Computed values

Crystal & Space group & Case & Theory & Remark & Computed bandgap [eV] & expt. \\
\hline
MgO & Fm$\bar{3}$m & +0.75% axial strain in the [111] direction & WC & - & 4.56 & unstrained MgO (Fm-3m): band gap 7.8 eV (direct) \\
Hf$_{3}$NbCN$_{3}$ & Pmm2 & - & r2SCAN-L & - & 0.00 & - \\
Sb$_{4}$O$_{2}$S$_{2}$TeSe & Cm & -1% axial strain in the [010] direction & DFT-LDA & - & 0.53 & - \\
ScCoFeGe2 & I-4m2 & -2.25% biaxial strain in the (001) plane & HSE06 hybrid DFT & - & 0.00 & - \\
KSrSb & P4/nmm & - & WC & - & 1.13 & - \\
MgAu$_{3}$In$_{2}$ & P$\bar{3}$m1 & - & DFT (PBEsol) & doubtful: it relaxed to a cell whose proportions differ from the given one's by over 8% & 0.00 & - \\
BaAu2Ge2 & I4/mmm & - & LDA (VWN) & - & 0.00 & - \\
YTlSSe & P$\bar{6}$m2 & -2.4% axial strain in the [0001] direction & N12 & - & 1.35 & - \\